Simulation summary

V_Ti–V_O in rutile titanium dioxide [P4_2/mnm] (charge -1, spin 1/2, about C1 symmetry, nucleus: O with 3 Ti at 1.89 to 2.07 Å, 2.84 Å from the atom with the most spin) was studied in r²SCAN on HSE06 geometries (remark: this charge is never the stable one; in a test radical the isotropic part was over 25% off the all-electron value), where its isotropic ¹⁷O hyperfine coupling a equals -4.59 MHz and its axial ¹⁷O hyperfine coupling b (A∥ = a + 2b) equals -4.36 MHz.

the gas-phase dissociative electron attachment e⁻ + WO(NMe2)2 → W(NMe2)2 + O⁻ was studied in ωB97M-V//ωB97X-D3(BJ) (remark: not checked against measurements; a ground state's spin is unsure), where its thermochemical threshold energy at 0 K equals 6.33 eV.

An O atom (bonded to 1 In and 2 Ga; 2.62 Å from the defect) at an O vacancy holding one H (charge +1; as H on metal; the missing O was bonded to 2 In and 2 Ga; nearest metals In at 2.0 Å, Ga at 2.3 Å, In at 2.3 Å, Ga at 2.4 Å and In at 2.9 Å) in amorphous mixed oxide of indium, gallium and zinc in the atomic proportions 3:2:1 was studied in DFT (r2SCAN) (remark: not checked against measurements; a learned potential made the glass; without the cell's charged background, about 0.2 eV higher per unit of positive charge; with the core hole its sign may differ), where its initial-state O 1s binding-energy shift (relative to its element's mean in the defect-free film) equals 0.03 eV and its initial-state O 1s binding-energy shift (relative to the same atom without the defect) equals 0.17 eV.

Within r²SCAN+rVV10, a slab model of the orthorhombic Pca21 Hf0.5Zr0.5O2 (110) surface (free-standing, 8 cation layers) (+3% in-plane biaxial strain, no adsorbates, polar axis along [001], Hf and Zr on alternating planes) (remark: not checked against measurements) is found to have a mean bond length in cation layer 1 (counted from the surface, mean of both faces) of 2.076 Å, a mean bond length in cation layer 2 (counted from the surface, mean of both faces) of 2.149 Å, a mean bond length in cation layer 3 (counted from the surface, mean of both faces) of 2.152 Å and a mean bond length in cation layer 4 (counted from the surface, mean of both faces) of 2.158 Å.

the gas-phase reaction SnH3(OMe) → SnH2 + MeOH was studied in transition-state theory on CCSD(T)//PBE0-D3(BJ) (remark: not checked against measurements), where its log10 of the high-pressure rate constant in s⁻¹ (200 °C) equals -8.0, its log10 of the high-pressure rate constant in s⁻¹ (300 °C) equals -4.2 and its log10 of the high-pressure rate constant in s⁻¹ (400 °C) equals -1.5.

Within PBEsol on r²SCAN geometries, an excess In atom in non-crystalline Al2O3 (charge state 0, averaged over the lowest-energy site in each cell) (remark: not checked against measurements; a learned potential made the glass) is found to have a solution energy (against bulk In) of 2.58 eV and a solution energy (against a free In atom) of -0.14 eV.

the reaction Rh(acac)3* → Rh(CH3C(O)CHC(CH2)O)(acac)2* + H* on Rh(111) precovered with 1.3 acac per nm² (1.57 nm² cell, acac: acetylacetonate) was studied in optB88-vdW//rev-vdW-DF2 (remark: the same calculation in rev-vdW-DF2 missed its lab check on clean surfaces' barriers), where its activation barrier from the adsorbed reactant equals 0.51 eV and its energy of the transition state less that on the clean surface, both relative to the gas equals 0.47 eV.

the aqueous cleavage of the Zn-O bond of Zn(OH)(H2O)2-OGa(OH)2(H2O) (a cluster model of an oxide of In, Ga, Zn or Sn, such as IGZO or ITO) by water (microsolvated by 3 additional waters, hydrolysis in pure water) was studied in PBE0-D3(BJ)/SMD//B3LYP-D4 (remark: this method missed its lab check; the change with temperature is unreliable; the metal has fewer neighbors than in many solids, so may react far more easily than its film; the metal may hold too few waters; ωB97M-V's barriers on metals are below measured ones; forms with a further bridge, which can be much lower, were left out), where its log10 of the Eyring rate per bond in s⁻¹ (80 °C, in pure water) equals 7.1 and its log10 of the Eyring rate per bond in s⁻¹ (160 °C, in pure water) equals 6.8.

A C atom (bonded to 3 H and C; one of 3 alike) of gaseous tris(methylcyclopentadienyl)yttrium (Y(MeCp)3) (isolated molecular species) was studied in r²SCAN ΔSCF on r²SCAN+rVV10 geometries (remark: its lab check passed, but lacked some of these elements), where its core-level C 1s binding energy (from the vacuum level, calibrated to one measured line) equals 290.56 eV, its core-level C 1s binding-energy shift (relative to C bonded to 4 H in gaseous CH4) equals -0.28 eV, its initial-state part of the C 1s shift (relative to C bonded to 4 H in gaseous CH4) equals 0.63 eV and its final-state (screening) part of the C 1s shift (relative to C bonded to 4 H in gaseous CH4) equals -0.91 eV.

Within DFT (r2SCAN), an O atom (bonded to 1 In, 1 Ga and 1 Zn; 3.19 Å from the defect) at an O vacancy holding one H (charge -1; as H on metal; the missing O was bonded to 1 Ga and 2 Zn; nearest metals Zn at 1.3 Å, Zn at 1.6 Å, Ga at 1.7 Å, In at 3.1 Å and Zn at 3.5 Å) in InGaZnO4 (amorphous, low density, 5.24 g/cm³) (remark: not checked against measurements; a learned potential made the glass; metals trap two of the electrons, and in HSE06 such forms are almost never as stable as charge +1; without the cell's charged background, about 0.2 eV higher per unit of positive charge; with the core hole its sign may differ) is found to have an initial-state O 1s binding-energy shift (relative to its element's mean in the defect-free film) of -0.03 eV and an initial-state O 1s binding-energy shift (relative to the same atom without the defect) of 0.03 eV.

Within HSE06 on r²SCAN geometries, the I2 stacking fault on (0001) in a random wurtzite Zn0.917Cd0.083O alloy (without segregation) (remark: the same calculation in r2SCAN missed its lab check) is found to have a fault energy of 82.7 mJ/m².

Within r²SCAN+rVV10, a free-standing (11-20) film of 3 cation layers cut from hexagonal (P-3m1) La2O3 (indexed with a = 3.9 Å, b = 3.9 Å, c = 6.1 Å, no adsorbates) (remark: not checked against measurements) is found to have a mean bond length of O bound to 3 cations (at the surface) of 2.39 Å and a mean Bader charge of O bound to 3 cations (at the surface) of -1.37 e.

Within DFT-PBEsol, Ga_Si in 4H-silicon carbide (4H polytype, -1 charge state at the silicon h site) (remark: from a small supercell, whose images affect the defect strongly) is found to have a distance from Ga to C (the 3 nearest C) of 1.98 Å, a stretching force constant between Ga and C (the 3 nearest C) of 8.6 eV/Å², a distance from Ga to C (the 4th nearest C) of 2.00 Å and a stretching force constant between Ga and C (the 4th nearest C) of 7.8 eV/Å².

zirconium dodecaboride (ZrB12) [Fm-3m] was studied in r²SCAN+rVV10//rev-vdW-DF2 (remark: not checked against measurements), where its harmonic enthalpy of formation at 298 K equals -0.238 eV/atom.

A C atom (bonded to F and 2 C; one of 2 alike) of intact adsorbed hexafluorobutadiene on bare CoSi2(111), ending in a Si-Co-Si trilayer (coverage 0.91 per nm²) was studied in r²SCAN ΔSCF on r²SCAN+rVV10 geometries (remark: its lab check passed, but had no case like this; at best metastable, as a reacted form is lower), where its core-level C 1s binding energy (from the Fermi level, calibrated to one measured line) equals 286.17 eV.

Within optB88-vdW//rev-vdW-DF2, the elementary step CCCCC* → CCCC* + C* on NiSi2(111) with Si termination (remark: not checked against measurements; the surface itself rearranges) is found to have a reaction energy (each species adsorbed separately) of 1.09 eV.

Os substituting for Mo in free-standing monolayer 2H-MoS2 was studied in hybrid DFT (HSE06) (remark: such values missed their lab check), where its transition level above valence band (+2/+1) equals 0.20 eV, its transition level below conduction band (+2/+1) equals 2.02 eV, its transition level relative to the vacuum level (+2/+1) equals -6.18 eV, its transition level above valence band (+1/0) equals 1.02 eV, its transition level below conduction band (+1/0) equals 1.21 eV and its transition level relative to the vacuum level (+1/0) equals -5.36 eV.

Within LDA on r²SCAN+rVV10 geometries, a free-standing (-111) film of 5 cation layers cut from monoclinic (P21/c) ZrO2 (with 6 H2O taken up on each face per 44 Å² cell) (remark: not checked against measurements; some molecules are loosely bound and turn easily; sensitive to the arrangement of H) is found to have a magnitude of the difference between its faces' vacuum levels of 0.01 eV.

Within r²SCAN+rVV10, vacant O site near the boundary between non-crystalline Al2O3 and non-crystalline In3GaZn2O8 (5.2 Å into the amorphous Al2O3 from interface 1, total charge 0, reaction: the O vacancy + H2 → 2 H on its cations) (remark: one path at one site in one model; may include a change elsewhere in the stack; not checked against measurements) is found to have an energy of the final state relative to the neutral site alone and H2 in the gas of -0.81 eV.

Hf-substituted CoAl(110) (one Al replaced in the terminating Al/Co plane) was studied in rev-vdW-DF2, where its height of Hf above the clean surface's top atoms equals 0.15 Å, its displacement of Hf from the lattice site equals 0.15 Å, its distance from Hf to the nearest Co equals 2.53 Å, its distance from Hf to the nearest Al equals 2.90 Å, its Bader charge of Hf equals 1.19 e and its largest displacement of a host atom equals 0.09 Å.

An In atom (with a share of the trapped electrons; neighbours O at 2.06, 2.09 and 2.24 Å; nearest metal Ga at 2.66 Å; 3.84 Å from the defect) at an O vacancy holding one H (charge -1; as H on metal; the missing O was bonded to 2 In and 1 Ga; nearest metals Ga at 1.7 Å, In at 2.1 Å, Zn at 2.7 Å, In at 3.4 Å and Zn at 3.5 Å) in amorphous mixed oxide of indium, gallium and zinc in the atomic proportions 4:2:3 was studied in r²SCAN ΔSCF (remark: not checked against measurements; a learned potential made the glass; it may ionize in a larger cell; metals trap two of the electrons, and in HSE06 such forms are almost never as stable as charge +1; includes a lasting rearrangement of the glass; without the cell's charged background, about 0.2 eV higher per unit of positive charge), where its core-level In 3d binding-energy shift (relative to its element's mean in the defect-free film) equals -0.57 eV.

gaseous Mo(NtBu)2⁺ (doublet, cation of: bis(tert-butylimido)molybdenum) was studied in ωB97X-D3(BJ), where its zero-point energy equals 6.951 eV.

Within ωB97M-V without VV10//ωB97X-D3(BJ), gaseous As(NH2)2 (name: diamidoarsenic) (remark: not checked against measurements) is found to have a mean static electronic polarizability of 7.92 Å³.

Within ωB97M-V//ωB97X-D3(BJ), the gas-phase dissociation Mo(NtBu)(NMe2)⁺ → Mo(NtBu) + NMe2⁺ (remark: not checked against measurements; a ground state's spin is unsure; the ion is taken intact, though it has a lower isomer) is found to have a dissociation energy at 0 K of 5.97 eV.